Computed values

Formula  Space group  Functional  Remark  Energy of mixing from K2PdH3Cl and K2PdH3Br in the Amm2 structure [meV/atom]
orthorhombic K4Pd2H6BrCl  Imm2  TM  doubtful: it includes the strain energy of another functional's geometry  0.607